First-principles data

| crystal | symmetry | system | theory | remark | result |
|---|---|---|---|---|---|
| subsurface C interstitial in Ni-terminated δ-Ni2Si(100) | - | lattice setting b < a < c, 1.9 × 10¹⁴ C atoms/cm², most stable site at depth ≤ 2.15 Å | r²SCAN+rVV10 on rescaled rev-vdW-DF2 geometries | the same calculation in rev-vdW-DF2 missed its lab check on pure metals; the clean slab may be magnetic | reaction energy for CH4(g) → C(absorbed) + 2 H2(g) (negative if exothermic) 3.08 eV |
| bare bixbyite In2O3(111) | - | recoil ejection of O from the surface, PKA: O with 4 O–In bonds to the surface, depth from topmost atom: 1.36 Å, E_PKA = 7.58 eV, direction: outward normal, cell: 1.78 nm², temperature: 0 K, one trajectory | r²SCAN molecular dynamics | - | surface-normal KE of O (t = 64.09 fs) 0.68 eV; surface-normal KE of O (t = 81.71 fs) 0.50 eV |
| a 5-atom Rh cluster on hydroxylated monoclinic HfO2(-111), with 2.3 terminal OH and 2.3 bridging OH per nm² | - | lowest form found, unreacted with the surface | r²SCAN+rVV10 | this method missed its lab check; rests on an intact structure that is metastable against reacting with the surface | binding energy relative to separate adsorbed clusters of 3 and 2 atoms (positive if bound) 2.19 eV |
| hydroxylated α-Al2O3(0001), with 15.3 bridging OH per nm² | - | band of the antisymmetric deformation of CH3 bonded to C (2 modes per cell) at the reacting site after the step O-SiMe3* + ZnEt2 → O-ZnEt* + SiMe3Et (earlier: SiMe3(NMe2) binds at O-H and loses NMe2 as HNMe2), 1.4 nm² cell | r²SCAN+rVV10 | not checked against measurements; the product may have lower forms | per-cell infrared absorption intensity for light polarized normal to the surface 1.5 km/mol |
| amorphous InGaZnO4 with 6.9 OH per nm² | - | band of the wag of CH2 bonded to C and N (mixed with the umbrella of CH3 bonded to C; 2 modes per cell) at the reacting site before the step O-H* + O-SiH2(NEt2)* → (O)2SiH2* + HNEt2 (earlier: SiH2(NEt2)2 binds at O-H and loses NEt2 as HNEt2), 1.2 nm² cell | r²SCAN+rVV10 | such values missed their lab check in r2SCAN+rVV10; one small patch, and a learned potential made the glass | intensity-weighted band centre (harmonic) 1397 cm^-1; ω_harm (D in place of H) 1215 cm^-1 |
| the gas-phase protolysis W(OH)3F3 + H2O → W(OH)4F2 + HF | - | - | ωB97X-D3(BJ) | - | length of the newly formed W–O bond in the first product 1.89 Å; Mayer's bond order for the new tungsten-oxygen bond in the first-listed product 1.19; W Hirshfeld charge (first product) 0.90 e; length of the new hydrogen–fluorine bond in the second reaction product 0.93 Å; Mayer bond order of the new H-F bond in the second product 0.97 |
| bulk GaP (F-43m) in which 1.56% of the gallium sites are occupied by zinc (impurity density 3.9×10²⁰ cm⁻³) | - | neutral dopants on a regular lattice, r2SCAN cell of the dopant-free crystal, SOC off | DFT-r2SCAN | the same calculation in HSE06 missed its lab check | hole optical effective mass 0.453 m₀; unscreened Drude plasma energy 1.08 eV |
| the gas-phase protolysis IrCl3 + CH3CH(CH3)OH → Ir(CH3CH(CH3)O)Cl2 + HCl | - | - | PBE0-D3(BJ)//ωB97X-D3(BJ) | the same calculation in ωB97M-V missed its lab check on transition metals' reaction enthalpies; strong spin-orbit coupling is left out | enthalpy change of the reaction at 298 K 18.9 kJ mol⁻¹ |
| tungsten disilicide | I4/mmm, No. 139 | antimony diffusion via vacancies, substituting for Si, as a complex with a vacant Si site | RPBE on r²SCAN geometries | not checked against measurements; may not be converged with the cell's size | solute–vacancy binding energy (positive = attractive) 1.00 eV |
| α-cristobalite SiO2(101) with 4.9 single silanols per nm² | - | reaction O-Sn(OMe)3* + NH3 → O-Sn(NH2)(OMe)2* + MeOH (co-reactant's ligand exchange; following O-H* + Sn(OMe)4 → O-Sn(OMe)3* + MeOH; the grafted Sn is bonded to one O and one OH of the surface), 1.63 nm² cell | r²SCAN+rVV10 | not checked against measurements | E_ads before reaction (negative = bound) -1.18 eV; reaction energy from separated reactants to separated products 0.51 eV; overall reaction energy at the most favourable site found (isolated reactants → isolated products) 0.15 eV; pre-desorption reaction energy E_rxn (vs. separated reactants) -0.52 eV; energy of desorption of the volatile reaction product 1.03 eV |
| HfZrO4 | Pc | C on O's site next to Ta on Hf's site, polar orthorhombic phase, Hf and Zr in alternate (001) planes, charge 0, spin 1/2, on the O site with 2 Hf and 1 Zr at a mean 2.11 Å, about C1 symmetry, nucleus: O with 2 Hf at 2.05 to 2.15 Å and 1 Zr at 2.14 Å, 2.72 Å from the atom with the most spin | DFT-HSE06 | this charge is never the stable one | smallest-magnitude principal value of the ¹⁷O hyperfine tensor -11.1 MHz; oxygen-17 hyperfine interaction tensor eigenvalue with the middle absolute value -11.1 MHz; ¹⁷O A-tensor eigenvalue of largest magnitude -29.6 MHz; core-polarization contribution to the ¹⁷O isotropic hyperfine coupling constant 4.89 MHz |
| Ge4SeS3 | P-1, No. 2 | bismuth-on-sulfur substitution (Bi_S), atomically ordered alloy, substitution at the 2i Wyckoff site, 3 neighbouring Ge atoms, average site–Ge distance 2.43 Å | DD-RSH-CAM | a further charge may be stable; this method missed its lab check | q_min (lowest stable charge state) -1 e |